Computed values

Task: estimate the r2SCAN+rVV10 result for P21/c Hf0.5Zr0.5O2 with 6.25% of the cations replaced by La and 3.12% by W (stress-free, Zr15Hf14La2WO64 SQS supercell, one configuration).
Answer: ECN(La) 6.7, average bond distance of La to its bonded neighbors 2.354 Å, ECN(Hf) 6.6, average bond distance of Hf to its bonded neighbors 2.129 Å, ECN(Zr) 6.7 and average bond distance of Zr to its bonded neighbors 2.144 Å